Computed values

Task: estimate the DFT-PBEsol result for CoSn4 (Ccce).
Answer: mean atomic volume 21.6 A^3/atom

Task: estimate the DFT-r2SCAN result for NiPdSi (P4/nmm).
Answer: N(E) within ~0.2 eV of EF 0.421 states/eV per atom

Task: estimate the DFT (LDA) result for GeS (Pmma).
Answer: N(E) within ~0.2 eV of EF 0.067 states/eV per atom

Task: estimate the rMS-RPBEl result for Ba2AlP2 (Cmc2_1).
Answer: computed electronic band gap 0.00 eV

Q: What does rev-vdW-DF2 give for HfPtSe2Te2 (P-3m1)?
A: The computed electronic band gap is 0.00 eV.

Q: What does DFT-r2SCAN give for RbSrSb (P63/mmc) (on the lattice of KSrSb)?
A: The VRH shear modulus G is 20.85 GPa, the Young's modulus (Voigt–Reuss–Hill average) is 51.25 GPa, the elastic stiffness constant C11 is 63.58 GPa, the elastic stiffness constant C12 is 24.43 GPa and the elastic stiffness constant C13 is 17.70 GPa.

Q: What does OFR2 give for Te2AsPCl2 (Cm) (remark: doubtful: it includes the strain energy of another functional's geometry)?
A: The formation energy per atom is -0.29 eV/atom.

Task: estimate the PET-OMat-S (machine-learned potential) result for Nb3C (Cmcm).
Answer: VRH shear modulus G 81.46 GPa, Young's modulus (Voigt–Reuss–Hill average) 217.3 GPa, Voigt-Reuss-Hill Poisson ratio ν_VRH 0.334, longitudinal wave speed cL in a polycrystal 6.308 km/s, isotropic aggregate VS 3.148 km/s and Debye temperature from elastic constants 429.4 K